Calculated properties

Compound, Symmetry, Theory, Enthalpy of formation [eV per atom]
B82-Zr2Al, -, r2SCAN+rVV10, -0.39
Ba5Pt3, "C2/m, No. 12", DFT-r2SCAN, -0.71